{"compound": "low-density amorphous InGaZnO4 (4.75 g/cm³)", "system": "O atom (neighbours Zn at 1.97 Å (which has 3 O), Zn at 2.04 Å (4 O), In at 2.20 Å (6 O), In at 2.25 Å (6 O); 3.54 Å from the defect) at an O vacancy holding one H (charge 0; as H on metal; the missing O was bonded to 1 In, 1 Ga and 1 Zn; nearest metals In at 1.8 Å, Zn at 2.0 Å, Ga at 2.3 Å, In at 3.7 Å and Zn at 4.1 Å)", "method": "r²SCAN", "remark": "a learned potential made the glass; this form is never the stable one in HSE06", "net s spin on the atom (in its PAW sphere) [electrons]": 0.002, "net p spin on the atom (in its PAW sphere) [electrons]": 0.022}